| crystal | space group | system | theory | remark | result |
|---|---|---|---|---|---|
| monoclinic Ca5 O6 Sr1 | C2/m | -1.5% biaxial strain in the (001) plane | PBEsol | - | lowest optical phonon frequency at Γ (imaginary shown as negative) 155.9 cm^-1; average electronic part of the relative permittivity 3.878; directionally averaged long-wavelength refractive index 1.969 |
| orthorhombic Bi1 In2 S6 Sb1 | Pmn2_1 | - | PBEsol | - | cell volume per atom 23.4 A^3/atom |
| monoclinic Au1 Ba1 O2 | C2/m | - | PBEsol | - | static εr 17.2 |
| tetragonal Ba1 Mn1 P2 Rh1 | I-4m2 | - | AM05 | - | computed band gap 0.00 eV |
| CdZnSeTe | R3m | +1.6% biaxial strain in the (10-10) plane, other dimensions held | HSE06 | - | computed direct band gap 1.447 eV |
| cubic Hf1 Nb3 P4 | Pm-3m | - | PET-OMAD-S (machine-learned potential) | without LO-TO splitting | maximum zone-center phonon frequency (no LO-TO splitting) 376 cm^-1 |
| PtRh3 | Pm-3m | - | PBEsol+DMFT | - | largest local d moment surviving at long times in the paramagnet 0.158 Bohr magnetons; maximum equal-time d-shell moment 1.318 Bohr magnetons; quasiparticle mass enhancement 1.200 |
| trigonal Ge1 Si2 | P3m1 | +2.4% uniaxial strain along [0001], other dimensions held | HSEsol | - | computed direct band gap 1.942 eV |
| zincblende nickel mononitride | - | - | r2SCAN | - | cell volume per atom 9.8 A^3/atom |
| Sr2AsCl | R-3m | +2% biaxial strain in the (0001) plane | PBEsol | - | lowest optical phonon frequency at Γ (imaginary shown as negative) 81.13 cm^-1; average electronic part of the relative permittivity 5.928; directionally averaged long-wavelength refractive index 2.435 |
| tetragonal Ge1 N4 Sc2 Zn1 | I-4 | +2.4% biaxial strain in the (110) plane, other dimensions held | HSE06 | - | computed direct band gap 4.025 eV |
| tetragonal Cu2 Ge1 S4 | I-42m | - | PET-OMat-S (machine-learned potential) | - | ΔEf -0.21 eV per atom |
| hexagonal Ir1 Li1 Te2 | P6_3/mmc | - | MACE-MPA-0+D3(BJ) (machine-learned potential) | - | cell volume per atom 22.6 A^3/atom |
| monoclinic I4 K1 Na1 Tl2 | P2/m | - | PBEsol | - | ΔEf -1.12 eV per atom |
| orthorhombic Au1 I3 Rb4 | Cmmm | - | HSE06 | - | computed direct band gap 3.824 eV |
| monoclinic Ga1 La1 Ni1 | C2/m | - | r2SCAN | - | average of the 10 shortest interatomic distances from the Ni site 2.924 Å |